[r²SCAN+rVV10] amorphous HfO2 with 6.7 OH per nm², reaction HfCl4 → HfCl3* + Cl* at a full inhibitor layer of butylamine (bound by BuNH2 + OH* → C4H10N* + H2O; 4.2 per nm²), less one molecule per cell,, 1.19 nm² cell (remark: an unconfirmed saddle; one patch of a glass that a learned potential made): reacting Hf–O bond distance at the saddle point = 2.74 Å, shorter reacting Cl-Hf distance at the transition state = 2.60 Å, max of the two reacting Cl-Hf distances at the TS = 2.97 Å